First-principles data

GaAl3P4 (space group P-43m), Pd on Ga's site, an ordered alloy
functional: DD-RSH-CAM
remark: less sure for a partly filled d or f shell
(0/1+) charge transition level above the VBM: 0.45 eV
(0/1+) charge transition level below the CBM: 2.01 eV
(1-/0) charge transition level above the VBM: 1.11 eV
(1-/0) charge transition level below the CBM: 1.35 eV
(2-/1-) charge transition level above the VBM: 1.95 eV
(2-/1-) charge transition level below the CBM: 0.51 eV